According to PET-MAD-S 1.6+D3(BJ) (machine-learned potential), Al4 Cd1 Sb4 Se1 (space group R3m) (uniaxially strained by +1.2% along [11-20]) has an average volume per atom of 29.0 Å^3/atom.